Calculated properties

Sc2AuIn [P4/mmm, #123], at 1 GPa / HSE03 / lowest zone-centre optic mode frequency (negative when imaginary): 70.50 1/cm
ordered ZnS0.5Se0.5 [R3m, #160] / GGA-PBEsol / energy difference ΔE with respect to the P3m1 phase: -3.29 meV per atom
Lu2InSn3O6 [C2/m, #12], -3% biaxial strain in the (010) plane, other dimensions held / r2SCAN meta-GGA / average DOS within approximately ±0.4 eV of the Fermi level: 0.121 states/eV per atom / energy difference ΔE with respect to the unstrained lattice: 29.12 meV per atom / mean in-plane stress σ∥ (positive = tensile): -10.31 GPa
CaIn2O4 [Fd-3m], -3.6% biaxial strain in the (001) plane / r2SCAN meta-GGA / lowest zone-centre optic mode frequency (negative when imaginary): 86.25 1/cm
BeTe [P42/mnm, #136], at 1 GPa / HSE06 hybrid DFT / calculated band gap: 2.57 eV; vs measured: BeTe (F-43m) at ambient pressure: band gap = 2.8 eV
BeZnS2 [Pmn21, #31] / GGA-PBEsol (remark: without LO-TO splitting) / highest Γ-point phonon frequency: 588 1/cm
ScZrNi4Ga2 [P-6m2] / GGA-PBEsol (remark: without LO-TO splitting) / highest Γ-point phonon frequency: 257 1/cm
AlPS4 [I-4, #82], -2% biaxial strain in the (001) plane / r2SCAN meta-GGA / perpendicular strain ε⊥ along the (001) normal: 2.243 %
W5RuN6 [P-6m2] / GGA-PBEsol / formation energy from the elements: -0.17 eV per atom
CsSnF2Br [Cm], -1.5% uniaxial strain along [010] / GGA-PBEsol / energy difference ΔE with respect to the unstrained lattice: 0.441 meV per atom / uniaxial tensile stress (negative in compression): -0.353 GPa
Ba2TlInBr5Cl [P1], on the lattice of Sr2TlInBr5Cl / evGW@r2SCAN / calculated band gap: 5.37 eV
La3AlO [P4/mmm, #123] / vdW-DF-cx / cell volume per atom: 24.3 Å³/atom